DFT results

wurtzite AlN [P6_3mc], nearest-neighbor O(N)–V(N) pair, in its lowest form at each charge | HSE06 (remark: it may have changed its form; not checked against measurements) | defect level E(+1/0) − E_v, (001) biaxial strain of +2% 3.584 eV
β-Si3N4 [P6_3/m], Hg(Si), in its lowest form at each charge | HSE06 (remark: the supercell may bias an open shell's anisotropy; it may have changed its form; not checked against measurements) | defect level E(-1/-2) − E_v, (001) biaxial strain of +2% 1.570 eV
ordered Hf0.5Zr0.5O2 [Pc], nearest-neighbor N(O)–V(O) pair, an ordered alloy, in its lowest form at each charge | HSE06 (remark: the supercell may bias an open shell's anisotropy; its two charges lie on unlike sites or axes; a charge isn't stable at this strain; not checked against measurements) | defect level E(+1/0) − E_v, (001) biaxial strain of +2% 4.047 eV
ferroelectric orthorhombic HfO2, nearest-neighbor F(O)–F(O) pair, in its lowest form at each charge | HSE06 (remark: the pair may not be bound; it may have changed its form; not checked against measurements) | defect level E(+2/0) − E_v, (001) biaxial strain of +2% 5.211 eV